Calculations on Rb2K2HClBr2 (space group P2/m) with HSE06 yield a mixing energy relative to K4HClBr2 and Rb4HClBr2 in the P2/m structure of 8.816 meV atom⁻¹.